Relaxed structures from a DFT study of the reaction RuCl2(CO)3* → RuCl2(CO)2* + CO* on Ru(0001) precovered with 3.9 Cl per nm²

They can include metastable forms and reference structures, such as a clean host or a free molecule. Learned potentials proposed many of the starting structures, and made any amorphous part.

A slab (Cl4Ru64), relaxed in rev-vdW-DF2 with the first 32 atoms held:
68
Lattice="10.8425 0 0 -5.4212 9.3898 0 0 0 25" pbc="T T F"
Ru 0 1.565 6
Ru 2.711 1.565 6
Ru 5.421 1.565 6
Ru 8.132 1.565 6
Ru -1.355 3.912 6
Ru 1.355 3.912 6
Ru 4.066 3.912 6
Ru 6.777 3.912 6
Ru -2.711 6.26 6
Ru 0 6.26 6
Ru 2.711 6.26 6
Ru 5.421 6.26 6
Ru -4.066 8.607 6
Ru -1.355 8.607 6
Ru 1.355 8.607 6
Ru 4.066 8.607 6
Ru 1.355 0.783 8.138
Ru 4.066 0.783 8.138
Ru 6.777 0.783 8.138
Ru 9.487 0.783 8.138
Ru 0 3.13 8.138
Ru 2.711 3.13 8.138
Ru 5.421 3.13 8.138
Ru 8.132 3.13 8.138
Ru -1.355 5.477 8.138
Ru 1.355 5.477 8.138
Ru 4.066 5.477 8.138
Ru 6.777 5.477 8.138
Ru -2.711 7.825 8.138
Ru 0 7.825 8.138
Ru 2.711 7.825 8.138
Ru 5.421 7.825 8.138
Ru 5.428 1.558 10.245
Ru 2.706 1.548 10.275
Ru 0.011 1.563 10.276
Ru 8.142 1.555 10.281
Ru -1.343 3.902 10.278
Ru 1.353 3.905 10.269
Ru 4.08 3.912 10.259
Ru 6.781 3.913 10.263
Ru -2.715 6.258 10.273
Ru 0.01 6.258 10.274
Ru 2.72 6.264 10.27
Ru 5.433 6.27 10.279
Ru -4.07 8.607 10.276
Ru -1.354 8.608 10.268
Ru 1.375 8.604 10.274
Ru 4.077 8.598 10.278
Ru 1.333 0.775 12.33
Ru 4.069 0.792 12.326
Ru 6.777 0.772 12.344
Ru 9.511 0.767 12.33
Ru -0.004 3.085 12.326
Ru 2.687 3.136 12.321
Ru 5.428 3.093 12.314
Ru 8.144 3.149 12.343
Ru 6.779 5.449 12.346
Ru -1.331 5.49 12.314
Ru 1.388 5.464 12.332
Ru 4.058 5.49 12.33
Ru -2.696 7.831 12.345
Ru 0.005 7.811 12.316
Ru 5.414 7.848 12.333
Ru 2.742 7.854 12.325
Cl 5.385 1.491 14.272
Cl 2.705 4.696 14.262
Cl -1.3 7.144 14.271
Cl 7.505 4.331 14.384
